First-principles data

Crystal	Space group	Theory	Remark	Formation energy referenced to the Cm phases of SnGeBi4Te8 and SnGeSb4Te8 [meV atom⁻¹]
SnGeBi2Sb2Te8	Cm	PBE+D3	doubtful: it includes the strain energy of another functional's geometry	2.706